When the complex formed by C on the O site and Ti on the In site in bixbyite In<sub>2</sub>O<sub>3</sub> (charge +2, spin 1/2, on the In site with 6 O at a mean 2.19 Å, about C1 symmetry, nucleus: In with 5 O at 2.12 to 2.16 Å, 3.46 Å from the atom with the most spin) is calculated with PBEsol on HSE06 geometries (remark: the isotropic part lacks core polarization), the ¹¹⁵In isotropic hyperfine constant is 64.6 MHz and the ¹¹⁵In anisotropic HF coupling A<sub>aniso</sub> (A∥ = A<sub>iso</sub> + 2A_aniso) is 3.78 MHz.